First-principles data

| crystal | case | theory | remark | result |
|---|---|---|---|---|
| *(CH3)3CNH2 → *CH3C(CH2)(CH3)NH2 + *H on Mo(110) predosed with bromine to 5.3 atoms nm⁻² | periodic surface cell of 1.12 square nanometres | r2SCAN+rVV10//rev-vdW-DF2 | the same calculation in rev-vdW-DF2 missed its lab check on clean surfaces' barriers; the layer rearranges into a higher form than its reference, and a lower one may exist | energy barrier for the surface reaction from the adsorbed initial state 0.84 eV; ΔEa,app (covered − clean), with gas-phase reference states 0.57 eV |
| decomposition of surface-bound CH3OH to surface-bound CH2OH and H on Ru(10-15) with 5.9 coadsorbed C2H5 per nm² | periodic surface cell of 1.35 square nanometres | rev-vdW-DF2 | this method missed its lab check on clean surfaces' barriers; the layer has a lower arrangement that the search missed; the barrier may be too high, as the path starts above the reactants' lowest state; the layer rearranges into a higher form than its reference, and a lower one may exist; the search may have missed a lower arrangement of the layer | energy barrier for the surface reaction from the adsorbed initial state 1.12 eV; Ea,app (from the gas-phase reactant) 0.59 eV; ΔEa,app (covered − clean), with gas-phase reference states 1.20 eV |
| Rh(CH2CHCH2)(CO)2* → Rh(CH2CHCH2)(CO)* + CO* on CH2CHCH2/Rh(211) (CH2CHCH2 precoverage = 1.9 nm⁻²) | periodic surface cell of 1.07 square nanometres | rev-vdW-DF2 | this method missed its lab check on clean surfaces' barriers; the layer rearranges into a higher form than its reference, and a lower one may exist | energy barrier for the surface reaction from the adsorbed initial state 0.24 eV; Ea,app (from the gas-phase reactant) -3.31 eV; ΔEa,app (covered − clean), with gas-phase reference states 0.88 eV |
| the reaction Ir(CH2CHCHCH2)(Cp)* → Ir(CH2CHCCH2)(Cp)* + H* on Ir(211) precovered with 7.7 O per nm² | 1.82 nm² cell | rev-vdW-DF2 | this method missed its lab check on clean surfaces' barriers; the barrier may be too high, as the path starts above the reactants' lowest state | energy barrier for the surface reaction from the adsorbed initial state 1.38 eV; Ea,app (from the gas-phase reactant) -0.95 eV |